Calculated properties

Formula	Space group	System	Functional	Remark	Result
monoclinic Ga7AlSe20	Cm, monoclinic	(010) face	r2SCAN+rVV10	perhaps lowered by a distortion	surface energy per unit area 0.47 J m-2
orthorhombic Mn5GeSi2	Cmcm, orthorhombic	-	r2SCAN+rVV10	-	magnetic moment per atom 1.78 μB/atom
orthorhombic CaTcO3	Pnma, orthorhombic	-	DFT (r2SCAN)	-	ΔHf -2.44 eV per atom
monoclinic SnGe2As3	C2/m, monoclinic	-	optB86b-vdW	-	magnetic moment per atom 0.00 μB/atom
rhombohedral nickel perchlorate (Ni(ClO4)2)	R-3, rhombohedral	-	r2SCAN+U+rVV10	-	bulk elastic modulus 26 GPa
Ca3Si8P14	P21/c	-	DFT (r2SCAN)	-	ΔHf -0.49 eV per atom
tetragonal AgCuZnSiTe4	I-4, tetragonal	-	DFT (r2SCAN)	-	ε_elec from r2SCAN 10.72
CsCuZrSe3	Cmcm	-	r2SCAN+rVV10	-	low-frequency dielectric constant 78.5
monoclinic Pd5B2	C2/c, monoclinic	(100) face	RPBE	-	adsorption energy of atomic hydrogen at the GGA-RPBE level 0.05 eV
monoclinic InGa2Te3	C2/m, monoclinic	-	hybrid DFT (HSE06)	-	calculated direct gap Eg^dir 1.63 eV; calculated electronic band gap Eg with SOC included 1.54 eV
Li5Ni3Mn2O10	P1	-	r2SCAN+U	-	largest atom-resolved magnetic moment 2.66 μ_B; Js 0.00 T; min(E_non-FM) − EFM -15 meV per magnetic atom
rhombohedral In3VO6	R-3, rhombohedral	-	r2SCAN+U	the magnetic order is undecided	magnetic moment per atom 0.20 μB/atom
wurtz-stannite AgCd2GaS4	-	(110) face	the study of adsorption in HSE06+D4 (starting from r2SCAN+rVV10's structures)	-	ΔE_ads(CO) at the HSE06-D4 level -0.41 eV
hexagonal SrLaIn	P63/mmc, hexagonal	-	DFT (r2SCAN)	-	ΔHf -0.50 eV per atom
Ta8Al	R-3	-	DFT (r2SCAN)	53% if the elements aren't told apart	percentage area of the main crystallographic form in the equilibrium habit 26.8 %
monoclinic Rb5GdMo4O16	P2/m, monoclinic	-	r2SCAN+U	-	mean atomic volume 18.0 Å^3/atom
monoclinic Cu2CdGeTe3S	Cm, monoclinic	-	r2SCAN+rVV10	-	shear modulus of elasticity 24 GPa; Young's modulus E 63 GPa
orthorhombic AcTaO4	Cmc21, orthorhombic	-	G0W0@r2SCAN	-	G0W0-corrected r2SCAN minimum direct band gap 5.35 eV; difference between the direct and fundamental band gaps (G0W0 from r2SCAN) 0.11 eV
rhombohedral Lu3AlO6	R-3, rhombohedral	-	r2SCAN+rVV10	-	vertical energy gap from the conduction band edge to the next band up 0.59 eV; minimum energy spacing between the highest and second-highest valence bands near the band edge 0.03 eV; effective hole mass mh* along the direction of smallest mass 2.39 m_e; highest hole effective mass in any crystal direction 3.26 m_e; depth of the highest opposite-spin valence state below the valence band maximum 0.00 eV; vertical energy spacing from the valence band edge to the next band below 0.30 eV
Gd3Si2O8Br	Ima2	-	DFT (r2SCAN)	-	largest atom-resolved magnetic moment 6.88 μ_B; Js 0.00 T; min(E_non-FM) − EFM -2 meV per magnetic atom
Sc6Ga2O	Fm-3m	(311) surface	r2SCAN+rVV10	-	surface energy per unit area 1.53 J m-2
Ca2MnO4	I4/mmm	-	DFT (r2SCAN)	-	ΔHf -2.81 eV per atom
Lu4Hf3O12	P-1	site: Lu3	PBEsol, at the ground state's structure	-	estimated energy separation from the Ce³⁺ 5d state to the conduction band minimum 0.65 eV
tetragonal MgZnS2	I-42d, tetragonal	-	DFT (r2SCAN)	-	ΔHf -1.30 eV per atom